When a neutral Ir antisite on the Zr site in tetragonal IrPt₃Si₄Zr₂ [P4̄m2] (40-atom supercell) is calculated with HSE06 hybrid DFT, the DOS near E_F (about ±0.4 eV) is 0.222 states/eV per atom.
We ran HISS on a neutral Ge-site vacancy (site 3 of 6) in rhombohedral Ge₆Sn [R3̄m] (42-atom supercell) and found that its DOS near E_F (about ±0.4 eV) is 0.113 states/eV per atom.
When Ge substituting for Si in Hf4SiN2 [Cmcm] (1 in 4) is calculated with r2SCAN meta-GGA, the DOS near E_F (about ±0.4 eV) is 0.349 states/eV per atom.
When tetragonal Cr₃V₂ [I4/mmm] is calculated with r2SCAN+rVV10, the DOS near E_F (about ±0.4 eV) is 0.733 states/eV per atom.
We ran r2SCAN+SOC on vanadium replacing W in cubic Al₁₂W [Im3̄] (1 out of 4) (remark: doubtful) and found that its DOS near E_F (about ±0.4 eV) is 0.354 states/eV per atom.
When tetragonal Cu₆PdPt [P4/mmm] is calculated with HISS, the DOS near E_F (about ±0.4 eV) is 0.217 states/eV per atom.
When a neutral Zn antisite on the La site in rhombohedral Ag₂LaZn [R3̄m] (32-atom supercell) is calculated with HSE06 hybrid DFT, the DOS near E_F (about ±0.4 eV) is 0.493 states/eV per atom.
We ran HSE06 hybrid DFT on Cu replacing Mg (12-fold site) in anticotunnite magnesium silicide (1 out of 16) and found that its DOS near E_F (about ±0.4 eV) is 0.189 states/eV per atom.
We ran r2SCAN+SOC on tetragonal Bi₃La₄Te [I4/mmm] and found that its DOS near E_F (about ±0.4 eV) is 0.356 states/eV per atom.
When cubic FeIr₃ [Pm3̄m] is calculated with optB86b-vdW+SOC, the DOS near E_F (about ±0.4 eV) is 1.215 states/eV per atom and the largest single-atom μ_orb (magnitude) is 0.059 μ_B.
We ran HSE06 hybrid DFT on a neutral Au-site vacancy (site 2 of 4) in triclinic Ag₃Au₇ [P1̄] (30-atom supercell) (remark: doubtful) and found that its DOS near E_F (about ±0.4 eV) is 0.217 states/eV per atom.
When Y5SbBi4 [Immm] is calculated with DFT-LDA, the DOS near E_F (about ±0.4 eV) is 0.173 states/eV per atom.
When a neutral Sb-site vacancy in rhombohedral SbSc₂Te [R3̄m] (28-atom supercell) is calculated with DFT-LDA, the DOS near E_F (about ±0.4 eV) is 0.634 states/eV per atom.
We ran HLE17 on a neutral Hf-site vacancy (site 2 of 2) in hexagonal C₂GeHf₄Si [P6̄m2] (32-atom supercell) and found that its DOS near E_F (about ±0.4 eV) is 0.323 states/eV per atom.
When Co replacing Pt in hexagonal MoPt₃Ru₃Ta [P6̄m2] (1 out of 9) is calculated with TM, the DOS near E_F (about ±0.4 eV) is 0.651 states/eV per atom.
When a neutral N-site vacancy (site 4 of 7) in monoclinic HfN₇Nb₂Zr₄ [Cm] (42-atom supercell) is calculated with r2SCAN meta-GGA, the DOS near E_F (about ±0.4 eV) is 0.328 states/eV per atom.